Simulation summary

crystal	symmetry	case	theory	remark	minimum principal value of the onsite force-constant tensor Φ_ii of the arsenic atom [eV/Å²]	intermediate principal on-site spring constant k_mid of arsenic [eV/Å²]	on-site spring constant k_max of arsenic in the direction of greatest stiffness [eV/Å²]
beta-Si3N4	P63/m	As on N's site, 6h N site, charge -2, As relaxed off the site	GGA-PBEsol	its small supercell probably lowers the symmetry	7.3	18.6	27.0